## α-tin monosulfide
r2SCAN, averaged at 300 K results
⟨m<sub>h</sub>*⟩: 0.34 m_0
experimental value: hole mass = 0.95 m_e (orthorhombic, density-of-states)

## SnI2·2H2O (I-4m2)
r2SCAN, averaged at 300 K results
⟨m<sub>h</sub>*⟩: 0.13 m_0